DFT results

With HSE06, we obtain for SrInI$_2$Br (Cmcm) a calculated bandgap of 3.50 eV. With HSE06, we obtain for NbBr$_3$F$_6$ (P-1) a calculated bandgap of 2.96 eV.